First-principles data

Ba3Al2Sb4 in Pnma, #62 by r²SCAN+rVV10 -> conduction-band effective mass along a 0.65 m_e, electron effective mass along the b axis 1.1 m_e, electron effective mass along c 1.8 m_e
CaCe2S2F4 in I4/mmm, #139 by DFT-r2SCAN -> ab-plane effective electron mass 0.40 m_e, electron effective mass along c 3.7 m_e
RaTa6O16 in Amm2, #38 by DFT-r2SCAN -> conduction-band effective mass along a 0.35 m_e, electron effective mass along the b axis 0.77 m_e, electron effective mass along c 6.6 m_e
C6H6N2O2 in P21/c, #14 by r²SCAN+rVV10 -> electron effective mass m* parallel to the reciprocal axis a* 2.5 m_e, electron effective mass along the b axis 5.3 m_e, electron effective mass along c 12 m_e
Ac2CuGaO6 in P4/mmm, #123 by DFT-r2SCAN -> ab-plane effective electron mass 2.5 m_e, electron effective mass along c 0.69 m_e
Fe4O(PO4)2 in P21/c, #14 by r²SCAN+U -> effective electron mass at 18° to the ab-plane normal 0.76 m_e, electron effective mass along the b axis 0.87 m_e, effective mass of electrons at an angle of 18° to the crystallographic a axis 0.92 m_e
C6H18I2N2 in P21/c, #14 by r²SCAN+rVV10 -> m_e* (27° from [101]) 0.61 m_e, m_e* (11° from [10−1]) 0.95 m_e, electron effective mass along the b axis 1.9 m_e
CaGa2SnO6 in R-3, #148 by DFT-r2SCAN -> ab-plane effective electron mass 0.33 m_e, electron effective mass along c 0.49 m_e
Bi2MnSnO6 in R3, #146 by r²SCAN+U -> ab-plane effective electron mass 1.2 m_e, electron effective mass along c 0.70 m_e
C2H8FN4O4P in Cc, #9 by r²SCAN+rVV10 -> conduction-band effective mass along a 2.0 m_e, electron effective mass along the b axis 12 m_e
Zn3GeF8 in Cm, #8 by DFT-r2SCAN -> electron effective mass along the b axis 0.75 m_e, effective mass of electrons at an angle of 8° to the crystallographic a axis 0.92 m_e, effective electron mass at 8° to the ab-plane normal 4.6 m_e
KAg5F6 in C2/m by DFT-r2SCAN -> m_e* (9° from [10−1]) 0.48 m_e, m_e* (12° from [101]) 0.57 m_e, electron effective mass along the b axis 0.61 m_e
CuP2Se in Pbca, #61 by r²SCAN+rVV10 -> conduction-band effective mass along a 0.48 m_e, electron effective mass along c 0.71 m_e, electron effective mass along the b axis 0.82 m_e
Li(NH3)B3H8 in Cc, #9 by r²SCAN+rVV10 -> m_e* (3° from [10−1]) 0.84 m_e, electron effective mass along the b axis 0.98 m_e, m_e* (6° from [101]) 1.7 m_e
SiTeS in P21/c, #14 by r²SCAN+rVV10 -> m_e* at 3° from c 0.42 m_e, electron effective mass along the b axis 0.62 m_e, conduction-band effective mass 3° off the bc-plane normal 3.0 m_e
KTl2TaSe4 in I-42m, #121 by r²SCAN+rVV10 -> ab-plane effective electron mass 1.4 m_e, electron effective mass along c 1.4 m_e
MnTiMoO6 in P42nm, #102 by r²SCAN+U -> ab-plane effective electron mass 1.7 m_e, electron effective mass along c 0.84 m_e
Ag4IBr3 in I-42m by r²SCAN+rVV10 -> ab-plane effective electron mass 0.24 m_e, electron effective mass along c 0.23 m_e
K2InI3 in Immm, #71 by r²SCAN+rVV10 -> electron effective mass along the b axis 0.17 m_e, conduction-band effective mass along a 2.1 m_e, electron effective mass along c 3.1 m_e
KOsCl6 in R-3, #148 by r²SCAN+rVV10 -> ab-plane effective electron mass 9.1 m_e, electron effective mass along c 7.6 m_e
ZnSnSbAs in R3m, #160 by r²SCAN+rVV10 -> ab-plane effective electron mass 0.19 m_e, electron effective mass along c 0.14 m_e
CaNpTcO6 in P-31c, #163 by DFT-r2SCAN -> ab-plane effective electron mass 7.1 m_e, electron effective mass along c 31 m_e
EuHP4O12 in P-1, #2 by DFT-r2SCAN -> m_e* (12° from [011]) 40 m_e
C16H12N4O2S in P-1, #2 by r²SCAN+rVV10 -> m_e* (15° from [01−1]) 2.2 m_e, m_e* (10° from [011]) 2.7 m_e